Formula  Symmetry  Theory  Remark  Hydrogen adsorption energy minus nitrogen adsorption energy with the r2SCAN meta-GGA functional [eV]
Zr3GaC  Cmcm  DFT (r2SCAN)  +2.09 eV and +1.73 eV on other faces  2.40